With rev-vdW-DF2, we obtain for the Ni(CO)4* → Ni(CO)3* + CO* step on a mixed Ni/Si-terminated NiSi(111) slab carrying 5.2 co-adsorbed Cl per nm² (surface cell area 1.16 nm²) (remark: this method missed its lab check on clean surfaces' barriers; an adsorbed state may be short-lived; the barrier may be far too high, as the path may not begin at the reactant's lowest pose; the layer rearranges into a higher form than its reference, and a lower one may exist; the search may have missed a lower arrangement of the layer; the barrier may be far too high, as the top wasn't joined to the reactant; no saddle, as the path falls straight to the products) a top of the proposed energy profile, referenced to the adsorbed reactant of 0.89 eV.

With RPBE//rev-vdW-DF2, we obtain for the reaction MoHCp(CO)3* → MoCp(CO)3* + H* on Mo(110) precovered with 9.1 NH per nm² (1.75 nm² cell) (remark: an adsorbed state may be short-lived; it may split as it lands; the layer has a lower arrangement that the search missed; no saddle was found on the path) a top of the proposed energy profile, referenced to the adsorbed reactant of 0.40 eV.